DFT results

With HSE03, we obtain for K2RhF6 [P-3m1] a net magnetic moment of 0.11 μB per atom.
With PBE+U, we obtain for the indium chromium gallium oxide InCr3Ga2O9 [#63] a net magnetic moment of 0.60 μB per atom.
With DFT-HSE06, we obtain for ZrVF6 [I4/mmm] a net magnetic moment of 0.00 μB per atom.
With AM05, we obtain for FeNi intermetallic [#221] a net magnetic moment of 1.75 μB per atom. In experiments on Fe0.5Ni0.5 (alloy, Fm-3m), the saturation moment per atom is 1.56 μB (single crystal, 300 K, disordered, volume magnetization).
Calculations on NaFe3F10 [I-42m] with DFT-r2SCAN yield a net magnetic moment of 0.00 μB per atom.
With MS2, we obtain for the indium iron chromium oxide InFeCrO4 [#160] a net magnetic moment of 1.07 μB per atom.
Calculations on L10 NiPt [P4/mmm] with DFT-PBE yield a net magnetic moment of 0.56 μB per atom. Measurements on NiPt (disordered, Fm-3m) find a saturation moment per atom of 0.25 μB (disordered, vibrating sample magnetometer).
Calculations on Cr2P2VO8 [#14] with PBE+U yield a net magnetic moment of 0.00 μB per atom.
Calculations on the indium lithium manganese oxide InLiMn2O4 [#25] with rSCAN yield a net magnetic moment of 1.25 μB per atom.
Calculations on Cr3Te2Se [P-6m2] with DFT-PBEsol yield a net magnetic moment of 1.96 μB per atom.
With DFT-PBE, we obtain for the manganese cobalt gallium nitride Mn2CoGaN [#123] (under +2.25% shear between [100] and [001]) a net magnetic moment of 0.55 μB per atom.
Calculations on the barium manganese antimonide BaMnSb2 [#139] (under +3.6% shear between [110] and [001]) with DFT-PBE (remark: not the ground state) yield a net magnetic moment of 1.02 μB per atom.
Calculations on the potassium barium ruthenium oxide KBa3Ru2O9 [#194] with DFT-r2SCAN yield a net magnetic moment of 0.33 μB per atom.
Calculations on PtCo2Ni [P3m1] (-2.4% uniaxial strain along [1-100]) with DFT-PBE yield a net magnetic moment of 1.10 μB per atom.
With B3LYP, we obtain for the potassium magnesium chromium fluoride K2MgCrF6 [#139] (at 5 gigapascals) a net magnetic moment of 0.40 μB per atom.
Calculations on austenite (Fe) with DFT (LDA) (remark: not the ground state) yield a net magnetic moment of 0.00 μB per atom. Experimentally, Fe (fcc, Fm-3m) has a saturation moment per atom of 2.5 μB (film, metastable fcc, epitaxial, high-spin, lattice constant 3.65 A).